First-principles data

According to r²SCAN+rVV10, the reaction SbH2* → SbH* + H* (decomposition of an adsorbed fragment; the group's H moves to a surface Si atom that is three or more bonds from its site, and its Sb atom bonds to a surface Ge atom that is two bonds from its site) at the two atoms of one dimer (Si-SbH2 and Si-H) on otherwise clean Si0.5Ge0.5(001)-2×1, strained to the lattice of Si (−2.0%) (2.36 nm² cell) (remark: a bare dimer is flat rather than buckled in some state; a state with two lone dangling bonds may have a lower, spin-polarized form; one random arrangement of the alloy) has a H-Si internuclear distance across the new bond in the optimized product structure of 1.49 angstrom and a Sb-Ge internuclear distance across the new bond in the optimized product structure of 2.77 angstrom.
At the r²SCAN+rVV10 level, the reaction NH2* → NH* + H* (decomposition of an adsorbed fragment; the group's H moves to a surface Si atom that is two bonds from its site, and its N atom bonds to a surface Si atom that is bonded to its site) at the two atoms of one dimer (Si-NH2 and Si-H) on clean Si(001)-(2×1) apart from the reaction site (periodic surface cell, 2.36 nm²) shows a H-Si internuclear distance across the new bond in the optimized product structure of 1.50 angstrom and a N-Si internuclear distance across the new bond in the optimized product structure of 1.75 angstrom.